First-principles data

formula, symmetry, system, method, remark, result
Ge3Si, Cm, "neutral Ge vacancy (site 6 of 9), 36-atom cell", DFT (LDA), doubtful, net spin magnetic moment per cell 0.238 μB; highest spin moment of any atom 0.035 μB
TiSiC2, R3m, "neutral Ti vacancy, 28-atom cell", DFT (PBE), doubtful, net spin magnetic moment per cell 2 μB